Relaxed structures from a DFT study of the etch step *AsH2 + *AsH → *As + AsH3(g) (AsH3 forming from AsH2 and a neighbouring AsH; once the site has reacted with 3 HBr) on bare GaAs(110)

They can include metastable forms, forms that only their symmetry keeps from distorting, and reference structures, such as a clean host or a free molecule. Many lattices were held, and may come from another functional. Learned potentials proposed many of the starting structures, and made any amorphous part.

A slab (30 As, 1 Br, 30 Ga and 1 H atoms), relaxed in r2SCAN+rVV10 with the first 24 atoms held:
62
Lattice="11.9803 0 0 0 11.2952 0 0 0 22.5" pbc="T T F"
As 1.997 1.584 6
As 5.99 1.583 6
As 9.984 1.584 6
As 1.997 7.231 6
As 5.99 7.231 6
As 9.984 7.231 6
Ga 0 0.397 6.671
Ga 3.993 0.396 6.671
Ga 7.987 0.396 6.671
Ga 0 6.044 6.671
Ga 3.993 6.044 6.671
Ga 7.987 6.044 6.671
Ga 1.996 2.787 8.159
Ga 5.99 2.787 8.159
Ga 9.984 2.787 8.159
As 0 4.211 8.239
As 3.993 4.21 8.239
As 7.987 4.21 8.239
Ga 1.997 8.434 8.158
Ga 5.99 8.434 8.159
Ga 9.984 8.434 8.158
As 0 9.858 8.238
As 3.993 9.858 8.238
As 7.987 9.858 8.238
As 1.993 1.428 10.229
As 5.979 1.409 10.205
As 9.985 1.423 10.232
Ga 0.001 5.64 10.237
Ga 3.984 5.656 10.236
Ga 7.991 5.659 10.231
As 1.988 7.087 10.236
As 5.987 7.09 10.244
As 9.994 7.083 10.229
Ga 0.002 11.282 10.247
Ga 7.993 11.29 10.233
Ga 3.972 11.274 10.256
Ga 5.979 2.86 12.177
As 0.006 4.19 12.218
As 3.965 4.225 12.238
As 7.999 4.217 12.222
As 7.988 9.82 12.209
Ga 1.998 2.747 12.315
Ga 9.984 2.784 12.291
Ga 2.011 8.43 12.319
Ga 5.944 8.429 12.339
Ga 10.007 8.425 12.307
As 0.01 9.87 12.26
As 3.978 9.889 12.264
Ga 8.156 0.31 13.79
Ga 0.025 0.412 13.844
Ga 11.978 6.026 13.779
Ga 3.98 6.057 13.827
Ga 7.981 6.055 13.787
As 5.96 1.314 14.095
Ga 3.789 0.04 14.239
As 1.979 1.639 14.496
As 10.007 1.621 14.498
As 1.97 7.226 14.482
As 5.995 7.226 14.496
As 9.988 7.223 14.463
H 6.118 2.248 15.272
Br 4.006 10.08 16.199

A slab (30 As, 1 Br, 30 Ga and 1 H atoms), relaxed in r2SCAN+rVV10 with the first 24 atoms held:
62
Lattice="11.9803 0 0 0 11.2952 0 0 0 22.5" pbc="T T F"
As 1.997 1.584 6
As 5.99 1.583 6
As 9.984 1.584 6
As 1.997 7.231 6
As 5.99 7.231 6
As 9.984 7.231 6
Ga 0 0.397 6.671
Ga 3.993 0.396 6.671
Ga 7.987 0.396 6.671
Ga 0 6.044 6.671
Ga 3.993 6.044 6.671
Ga 7.987 6.044 6.671
Ga 1.996 2.787 8.159
Ga 5.99 2.787 8.159
Ga 9.984 2.787 8.159
As 0 4.211 8.239
As 3.993 4.21 8.239
As 7.987 4.21 8.239
Ga 1.997 8.434 8.158
Ga 5.99 8.434 8.159
Ga 9.984 8.434 8.158
As 0 9.858 8.238
As 3.993 9.858 8.238
As 7.987 9.858 8.238
Ga 3.976 0.008 10.221
Ga 8.008 0 10.229
As 1.989 1.443 10.24
As 5.993 1.416 10.209
As 9.991 1.442 10.244
Ga 3.995 5.646 10.246
Ga 7.998 5.641 10.25
Ga 11.979 5.629 10.248
As 1.991 7.069 10.229
As 5.997 7.081 10.235
As 9.993 7.073 10.226
Ga 11.979 11.29 10.239
Ga 6.032 2.888 12.169
As 3.99 9.82 12.176
As 8.005 9.814 12.194
As 11.968 9.84 12.216
Ga 2.001 2.8 12.311
Ga 9.956 2.811 12.314
As 3.993 4.232 12.269
As 11.976 4.217 12.271
As 8.007 4.288 12.272
Ga 1.978 8.413 12.301
Ga 5.996 8.384 12.345
Ga 9.991 8.364 12.333
Ga 3.799 0.276 13.778
Ga 8.223 0.279 13.791
Ga 0.001 0.363 13.789
Ga 4.012 6.094 13.844
Ga 11.943 6.075 13.847
As 6.005 1.294 14.099
Ga 7.959 5.814 14.222
As 1.966 1.598 14.506
As 10.043 1.616 14.521
As 9.955 7.244 14.495
As 1.985 7.252 14.472
As 5.992 7.273 14.495
H 6.019 2.244 15.27
Br 7.854 4.316 16.068

A slab (30 As, 2 Br, 30 Ga and 2 H atoms), relaxed in r2SCAN+rVV10 with the first 24 atoms held:
64
Lattice="11.9803 0 0 0 11.2952 0 0 0 25" pbc="T T F"
As 1.997 1.584 6
As 5.99 1.583 6.001
As 9.984 1.584 6
As 1.997 7.231 6
As 5.99 7.231 6
As 9.984 7.231 6
Ga 0 0.397 6.671
Ga 3.993 0.396 6.671
Ga 7.987 0.396 6.671
Ga 0 6.044 6.671
Ga 3.993 6.044 6.671
Ga 7.987 6.044 6.671
Ga 1.996 2.787 8.159
Ga 5.99 2.787 8.159
Ga 9.984 2.787 8.159
As 0 4.211 8.239
As 3.993 4.21 8.239
As 7.987 4.21 8.239
Ga 1.997 8.434 8.158
Ga 5.99 8.434 8.159
Ga 9.984 8.434 8.158
As 0 9.858 8.238
As 3.993 9.858 8.238
As 7.987 9.858 8.238
As 1.988 1.423 10.224
As 5.991 1.384 10.201
As 9.99 1.416 10.218
Ga 3.99 5.662 10.232
Ga 7.987 5.659 10.233
Ga 11.977 5.653 10.227
As 1.989 7.09 10.234
As 9.987 7.091 10.233
As 5.99 7.101 10.256
Ga 0.001 11.272 10.255
Ga 3.967 11.28 10.251
Ga 8.012 11.272 10.265
Ga 5.983 2.914 12.087
As 3.95 4.22 12.234
As 8.023 4.205 12.23
As 11.964 4.202 12.193
As 3.998 9.869 12.238
Ga 9.994 2.735 12.289
Ga 1.968 2.766 12.287
Ga 2 8.437 12.315
Ga 9.972 8.44 12.31
As 0 9.882 12.287
As 7.991 9.889 12.275
Ga 6.004 8.439 12.365
Ga 7.983 6.04 13.804
Ga 11.977 6.026 13.766
Ga 3.975 6.059 13.811
Ga 0 0.457 13.858
Br 5.969 1.453 14.154
Ga 3.635 11.29 14.169
Ga 8.397 11.157 14.325
As 1.971 1.691 14.485
As 9.999 1.666 14.476
As 1.97 7.227 14.475
As 5.987 7.199 14.503
As 9.988 7.213 14.462
H 6.869 9.469 16.191
Br 4.006 10.153 16.155
As 8.212 10.106 16.489
H 7.56 0.078 17.029

A slab (30 As, 2 Br, 30 Ga and 2 H atoms), relaxed in r2SCAN+rVV10 with the first 24 atoms held:
64
Lattice="11.9803 0 0 0 11.2952 0 0 0 25" pbc="T T F"
As 1.997 1.584 6
As 5.99 1.583 6.001
As 9.984 1.584 6
As 1.997 7.231 6
As 5.99 7.231 6
As 9.984 7.231 6
Ga 0 0.397 6.671
Ga 3.993 0.396 6.671
Ga 7.987 0.396 6.671
Ga 0 6.044 6.671
Ga 3.993 6.044 6.671
Ga 7.987 6.044 6.671
Ga 1.996 2.787 8.159
Ga 5.99 2.787 8.159
Ga 9.984 2.787 8.159
As 0 4.211 8.239
As 3.993 4.21 8.239
As 7.987 4.21 8.239
Ga 1.997 8.434 8.158
Ga 5.99 8.434 8.159
Ga 9.984 8.434 8.158
As 0 9.858 8.238
As 3.993 9.858 8.238
As 7.987 9.858 8.238
As 1.988 1.422 10.223
As 5.99 1.385 10.202
As 9.99 1.415 10.218
Ga 3.991 5.662 10.232
Ga 7.988 5.659 10.233
Ga 11.979 5.652 10.227
As 1.99 7.091 10.235
As 9.988 7.09 10.233
As 5.99 7.101 10.256
Ga 0.001 11.271 10.256
Ga 3.968 11.279 10.253
Ga 8.012 11.271 10.265
Ga 5.983 2.917 12.086
As 3.951 4.222 12.235
As 8.025 4.205 12.231
As 11.965 4.198 12.191
As 3.998 9.869 12.242
Ga 9.995 2.731 12.29
Ga 1.97 2.765 12.285
Ga 2 8.436 12.318
Ga 9.972 8.437 12.312
As 0 9.881 12.288
As 7.991 9.888 12.275
Ga 6.004 8.439 12.365
Ga 7.987 6.04 13.805
Ga 11.978 6.02 13.764
Ga 3.979 6.059 13.815
Ga -0.001 0.457 13.86
Br 5.971 1.457 14.158
Ga 3.633 11.293 14.17
Ga 8.382 11.166 14.323
As 1.97 1.694 14.484
As 9.998 1.665 14.478
As 1.97 7.222 14.476
As 5.991 7.201 14.504
As 9.993 7.211 14.464
H 6.776 9.603 16.22
Br 3.985 10.157 16.162
As 8.182 10.105 16.48
H 7.669 0.125 17.057

A slab (30 As, 2 Br, 30 Ga and 2 H atoms), relaxed in r2SCAN+rVV10 with the first 24 atoms held:
64
Lattice="11.9803 0 0 0 11.2952 0 0 0 25" pbc="T T F"
As 1.997 1.584 6
As 5.99 1.583 6.001
As 9.984 1.584 6
As 1.997 7.231 6
As 5.99 7.231 6
As 9.984 7.231 6
Ga 0 0.397 6.671
Ga 3.993 0.396 6.671
Ga 7.987 0.396 6.671
Ga 0 6.044 6.671
Ga 3.993 6.044 6.671
Ga 7.987 6.044 6.671
Ga 1.996 2.787 8.159
Ga 5.99 2.787 8.159
Ga 9.984 2.787 8.159
As 0 4.211 8.239
As 3.993 4.21 8.239
As 7.987 4.21 8.239
Ga 1.997 8.434 8.158
Ga 5.99 8.434 8.159
Ga 9.984 8.434 8.158
As 0 9.858 8.238
As 3.993 9.858 8.238
As 7.987 9.858 8.238
As 1.987 1.425 10.226
As 5.992 1.384 10.196
As 9.99 1.418 10.22
Ga 11.974 5.644 10.237
Ga 3.988 5.661 10.233
Ga 7.987 5.66 10.232
As 1.985 7.086 10.234
As 9.987 7.091 10.233
As 5.988 7.099 10.257
Ga 0.001 11.273 10.253
Ga 3.966 11.282 10.251
Ga 8.013 11.272 10.261
Ga 5.982 2.924 12.07
As 3.946 4.222 12.238
As 8.022 4.209 12.231
As 11.961 4.198 12.212
As 3.998 9.867 12.236
Ga 9.99 2.727 12.301
Ga 1.969 2.76 12.297
Ga 1.999 8.433 12.314
Ga 9.966 8.439 12.309
As 7.986 9.889 12.266
As 11.979 9.873 12.277
Ga 6.005 8.438 12.363
Ga 11.97 0.444 13.847
Ga 7.969 6.045 13.807
Ga 11.969 6.03 13.784
Ga 3.979 6.063 13.812
Br 5.989 1.464 14.143
Ga 3.645 11.283 14.17
Ga 8.332 11.164 14.326
As 9.985 1.637 14.483
As 1.966 1.668 14.492
As 1.971 7.228 14.476
As 5.983 7.217 14.509
As 9.976 7.22 14.465
Br 4.164 10.18 16.141
As 7.874 9.998 16.417
H 9.345 10.244 16.758
H 7.478 0.039 17.043

A slab (30 As, 3 Br, 30 Ga and 3 H atoms), relaxed in r2SCAN+rVV10 with the first 24 atoms held:
66
Lattice="11.9803 0 0 0 11.2952 0 0 0 25" pbc="T T F"
As 1.997 1.584 6
As 5.99 1.583 6.001
As 9.984 1.584 6
As 1.997 7.231 6
As 5.99 7.231 6
As 9.984 7.231 6
Ga 0 0.397 6.671
Ga 3.993 0.396 6.671
Ga 7.987 0.396 6.671
Ga 0 6.044 6.671
Ga 3.993 6.044 6.671
Ga 7.987 6.044 6.671
Ga 1.996 2.787 8.159
Ga 5.99 2.787 8.159
Ga 9.984 2.787 8.159
As 0 4.211 8.239
As 3.993 4.21 8.239
As 7.987 4.21 8.239
Ga 1.997 8.434 8.158
Ga 5.99 8.434 8.159
Ga 9.984 8.434 8.158
As 0 9.858 8.238
As 3.993 9.858 8.238
As 7.987 9.858 8.238
As 1.98 1.43 10.229
As 5.989 1.398 10.208
As 10.003 1.421 10.217
Ga 0.005 5.633 10.247
Ga 7.996 5.658 10.229
As 1.988 7.081 10.23
As 5.984 7.077 10.226
As 9.995 7.078 10.232
Ga 3.96 11.291 10.244
Ga 3.973 5.645 10.253
Ga 0.003 11.263 10.255
Ga 8.018 11.29 10.253
Ga 5.948 2.929 12.103
As 0.006 4.201 12.236
As 8.035 4.182 12.216
Ga 6.002 8.516 12.228
As 3.971 9.874 12.223
Ga 10.019 2.722 12.3
Ga 2.005 2.75 12.313
As 3.94 4.261 12.271
Ga 2.009 8.381 12.331
Ga 9.971 8.439 12.294
As 0.012 9.848 12.266
As 8.006 9.907 12.252
Ga 0.003 0.419 13.825
Ga 0.034 6.034 13.815
Ga 8.148 5.972 13.811
Br 6 1.441 14.149
As 5.964 6.965 14.128
Ga 3.655 11.28 14.175
Ga 3.812 5.693 14.275
Ga 8.325 11.19 14.314
As 1.96 1.648 14.509
As 10.006 1.63 14.479
As 1.971 7.263 14.515
As 10.027 7.254 14.49
H 6.138 7.87 15.321
Br 4.206 10.102 16.102
Br 4.117 4.35 16.161
As 7.87 9.972 16.378
H 9.33 10.21 16.761
H 7.44 11.269 17.051

A slab (30 As, 3 Br, 30 Ga and 3 H atoms), relaxed in r2SCAN+rVV10 with the first 24 atoms held:
66
Lattice="11.9803 0 0 0 11.2952 0 0 0 25" pbc="T T F"
As 1.997 1.584 6
As 5.99 1.583 6.001
As 9.984 1.584 6
As 1.997 7.231 6
As 5.99 7.231 6
As 9.984 7.231 6
Ga 0 0.397 6.671
Ga 3.993 0.396 6.671
Ga 7.987 0.396 6.671
Ga 0 6.044 6.671
Ga 3.993 6.044 6.671
Ga 7.987 6.044 6.671
Ga 1.996 2.787 8.159
Ga 5.99 2.787 8.159
Ga 9.984 2.787 8.159
As 0 4.211 8.239
As 3.993 4.21 8.239
As 7.987 4.21 8.239
Ga 1.997 8.434 8.158
Ga 5.99 8.434 8.159
Ga 9.984 8.434 8.158
As 0 9.858 8.238
As 3.993 9.858 8.238
As 7.987 9.858 8.238
Ga 3.965 0.002 10.243
As 1.975 1.422 10.219
As 5.994 1.395 10.21
As 9.998 1.418 10.218
Ga 11.974 5.641 10.242
Ga 3.984 5.664 10.227
As 1.985 7.084 10.235
As 6 7.081 10.228
As 9.99 7.085 10.229
Ga 8.006 5.644 10.252
Ga -0.001 11.258 10.257
Ga 8.019 11.279 10.263
Ga 6.017 2.914 12.112
As 3.941 4.189 12.209
As 11.957 4.207 12.221
Ga 6.014 8.515 12.234
As 3.987 9.88 12.222
Ga 1.952 2.747 12.289
Ga 9.976 2.737 12.29
As 8.033 4.239 12.256
Ga 2.002 8.431 12.31
Ga 9.969 8.383 12.327
As 8.025 9.897 12.275
As 11.974 9.85 12.276
Ga 0.004 0.434 13.824
Ga 3.804 5.966 13.813
Ga 11.937 6.027 13.815
As 6.004 6.942 14.114
Ga 3.675 0.012 14.157
Br 5.957 1.438 14.158
Ga 8.156 5.665 14.253
Ga 8.421 11.169 14.335
As 1.971 1.666 14.481
As 10.033 1.664 14.476
As 9.987 7.244 14.503
As 1.932 7.25 14.51
H 5.832 7.846 15.308
Br 4.057 10.118 16.118
Br 7.856 4.336 16.152
H 6.911 9.462 16.206
As 8.242 10.126 16.506
H 7.55 0.088 17.022

A slab (30 As, 3 Br, 30 Ga and 3 H atoms), relaxed in r2SCAN+rVV10 with the first 24 atoms held:
66
Lattice="11.9803 0 0 0 11.2952 0 0 0 25" pbc="T T F"
As 1.997 1.584 6
As 5.99 1.583 6.001
As 9.984 1.584 6
As 1.997 7.231 6
As 5.99 7.231 6
As 9.984 7.231 6
Ga 0 0.397 6.671
Ga 3.993 0.396 6.671
Ga 7.987 0.396 6.671
Ga 0 6.044 6.671
Ga 3.993 6.044 6.671
Ga 7.987 6.044 6.671
Ga 1.996 2.787 8.159
Ga 5.99 2.787 8.159
Ga 9.984 2.787 8.159
As 0 4.211 8.239
As 3.993 4.21 8.239
As 7.987 4.21 8.239
Ga 1.997 8.434 8.158
Ga 5.99 8.434 8.159
Ga 9.984 8.434 8.158
As 0 9.858 8.238
As 3.993 9.858 8.238
As 7.987 9.858 8.238
Ga 3.96 0.002 10.242
As 1.973 1.425 10.222
As 5.992 1.398 10.208
As 9.996 1.427 10.223
Ga 11.977 5.636 10.245
Ga 3.984 5.659 10.229
As 1.987 7.081 10.236
As 5.998 7.077 10.226
As 9.993 7.082 10.229
Ga 8.008 5.645 10.254
Ga 8.02 11.286 10.254
Ga 11.974 11.266 10.255
Ga 6.036 2.929 12.103
As 3.949 4.187 12.216
As 11.956 4.203 12.233
Ga 6.019 8.517 12.226
As 3.987 9.88 12.221
Ga 1.954 2.746 12.298
Ga 9.968 2.733 12.311
As 8.042 4.26 12.271
Ga 1.999 8.435 12.305
Ga 9.962 8.393 12.322
As 8.021 9.905 12.257
As 11.969 9.852 12.268
Ga 11.971 0.425 13.827
Ga 3.823 5.982 13.807
Ga 11.945 6.034 13.814
As 6.011 6.967 14.125
Ga 3.669 0 14.162
Br 5.983 1.443 14.154
Ga 8.159 5.691 14.275
Ga 8.341 11.177 14.333
As 10.007 1.634 14.495
As 1.965 1.654 14.49
As 1.943 7.254 14.503
As 9.998 7.262 14.502
H 5.841 7.879 15.311
Br 4.161 10.138 16.121
Br 7.851 4.361 16.17
As 7.854 9.94 16.374
H 9.32 10.137 16.751
H 7.464 11.245 17.057

A slab (30 As, 3 Br, 30 Ga and 3 H atoms), relaxed in r2SCAN+rVV10 with the first 24 atoms held:
66
Lattice="11.9803 0 0 0 11.2952 0 0 0 25" pbc="T T F"
As 1.997 1.584 6
As 5.99 1.583 6.001
As 9.984 1.584 6
As 1.997 7.231 6
As 5.99 7.231 6
As 9.984 7.231 6
Ga 0 0.397 6.671
Ga 3.993 0.396 6.671
Ga 7.987 0.396 6.671
Ga 0 6.044 6.671
Ga 3.993 6.044 6.671
Ga 7.987 6.044 6.671
Ga 1.996 2.787 8.159
Ga 5.99 2.787 8.159
Ga 9.984 2.787 8.159
As 0 4.211 8.239
As 3.993 4.21 8.239
As 7.987 4.21 8.239
Ga 1.997 8.434 8.158
Ga 5.99 8.434 8.159
Ga 9.984 8.434 8.158
As 0 9.858 8.238
As 3.993 9.858 8.238
As 7.987 9.858 8.238
As 1.982 1.434 10.23
As 5.985 1.395 10.2
As 9.993 1.432 10.236
Ga 0.001 5.639 10.245
Ga 3.992 5.65 10.246
Ga 7.999 5.655 10.243
As 1.993 7.078 10.231
As 5.993 7.087 10.243
As 9.994 7.083 10.224
Ga 8.011 11.292 10.236
Ga 11.978 11.279 10.247
Ga 3.959 11.288 10.251
Ga 6.036 2.982 12.038
As 11.975 4.224 12.25
As 7.974 9.822 12.191
As 11.971 9.847 12.242
As 4 9.852 12.219
Ga 1.979 2.772 12.302
Ga 9.976 2.794 12.295
As 3.964 4.225 12.271
As 8.042 4.287 12.26
Ga 2 8.424 12.307
Ga 9.976 8.383 12.326
Ga 5.974 8.377 12.37
Ga 0.004 0.401 13.801
Ga 11.955 6.07 13.83
Ga 3.989 6.069 13.87
Ga 8.311 0.074 13.989
Br 6.049 1.433 14.119
Ga 7.978 5.783 14.222
Ga 3.617 11.238 14.155
As 1.961 1.643 14.489
As 10.033 1.652 14.495
As 6.001 7.201 14.489
As 9.955 7.238 14.476
As 1.977 7.253 14.484
Br 7.915 4.315 16.086
Br 4.214 10.233 16.175
As 7.908 10.211 16.237
H 7.13 8.93 16.337
H 9.199 9.844 16.907
H 7.276 11.061 17.299

A slab (29 As, 3 Br and 30 Ga atoms), relaxed in r2SCAN+rVV10 with the first 24 atoms held:
62
Lattice="11.9803 0 0 0 11.2952 0 0 0 25" pbc="T T F"
As 1.997 1.584 6
As 5.99 1.583 6.001
As 9.984 1.584 6
As 1.997 7.231 6
As 5.99 7.231 6
As 9.984 7.231 6
Ga 0 0.397 6.671
Ga 3.993 0.396 6.671
Ga 7.987 0.396 6.671
Ga 0 6.044 6.671
Ga 3.993 6.044 6.671
Ga 7.987 6.044 6.671
Ga 1.996 2.787 8.159
Ga 5.99 2.787 8.159
Ga 9.984 2.787 8.159
As 0 4.211 8.239
As 3.993 4.21 8.239
As 7.987 4.21 8.239
Ga 1.997 8.434 8.158
Ga 5.99 8.434 8.159
Ga 9.984 8.434 8.158
As 0 9.858 8.238
As 3.993 9.858 8.238
As 7.987 9.858 8.238
As 1.989 1.418 10.22
As 5.989 1.384 10.199
As 9.987 1.417 10.22
Ga -0.001 5.65 10.229
Ga 3.988 5.665 10.232
Ga 7.986 5.662 10.233
As 1.987 7.093 10.235
As 9.989 7.091 10.234
As 5.989 7.104 10.26
Ga 3.967 11.274 10.254
Ga 8.01 11.273 10.255
Ga 11.979 11.271 10.255
Ga 5.987 2.928 12.072
As 3.95 4.22 12.231
As 8.023 4.221 12.235
As 11.974 4.193 12.19
As 3.991 9.871 12.246
As 7.984 9.869 12.245
Ga 1.977 2.754 12.283
Ga 9.992 2.751 12.284
Ga 1.995 8.432 12.322
Ga 9.978 8.43 12.321
As 11.977 9.882 12.286
Ga 5.987 8.432 12.38
Ga 11.972 6.016 13.761
Ga 3.986 6.058 13.812
Ga 7.979 6.057 13.818
Ga 0 0.454 13.857
Br 5.99 1.472 14.145
Ga 3.619 11.268 14.193
Ga 8.364 11.26 14.194
As 1.97 1.69 14.488
As 10.007 1.686 14.488
As 1.969 7.212 14.472
As 5.983 7.216 14.525
As 9.998 7.214 14.473
Br 4.027 10.149 16.166
Br 7.946 10.147 16.167

A slab (29 As, 3 Br and 30 Ga atoms), relaxed in r2SCAN+rVV10 with the first 24 atoms held:
62
Lattice="11.9803 0 0 0 11.2952 0 0 0 25" pbc="T T F"
As 1.997 1.584 6
As 5.99 1.583 6.001
As 9.984 1.584 6
As 1.997 7.231 6
As 5.99 7.231 6
As 9.984 7.231 6
Ga 0 0.397 6.671
Ga 3.993 0.396 6.671
Ga 7.987 0.396 6.671
Ga 0 6.044 6.671
Ga 3.993 6.044 6.671
Ga 7.987 6.044 6.671
Ga 1.996 2.787 8.159
Ga 5.99 2.787 8.159
Ga 9.984 2.787 8.159
As 0 4.211 8.239
As 3.993 4.21 8.239
As 7.987 4.21 8.239
Ga 1.997 8.434 8.158
Ga 5.99 8.434 8.159
Ga 9.984 8.434 8.158
As 0 9.858 8.238
As 3.993 9.858 8.238
As 7.987 9.858 8.238
Ga 8.01 0 10.223
As 1.987 1.439 10.232
As 5.985 1.398 10.204
As 9.995 1.435 10.24
Ga 11.978 5.631 10.249
Ga 7.998 5.658 10.241
As 1.99 7.071 10.23
As 5.992 7.09 10.247
As 9.996 7.082 10.222
Ga 0.003 11.282 10.246
Ga 3.959 11.29 10.249
Ga 3.993 5.645 10.251
Ga 6.042 2.991 12.042
As 7.971 9.783 12.172
As 11.976 9.849 12.236
As 3.986 9.858 12.218
Ga 1.992 2.762 12.312
Ga 9.972 2.825 12.288
As 0.011 4.221 12.264
As 3.971 4.23 12.288
As 8.037 4.31 12.269
Ga 2.001 8.411 12.308
Ga 9.999 8.369 12.334
Ga 5.936 8.366 12.387
Ga 8.361 0.258 13.689
Ga 0.011 0.389 13.804
Ga 11.951 6.08 13.837
Ga 4.022 6.09 13.879
Br 6.113 1.419 14.106
Ga 7.982 5.809 14.243
Ga 3.561 11.181 14.19
As 1.958 1.637 14.501
As 10.045 1.66 14.525
As 1.985 7.249 14.481
As 6.013 7.245 14.527
As 9.968 7.256 14.491
Br 7.937 4.312 16.067
Br 4.189 10.213 16.182
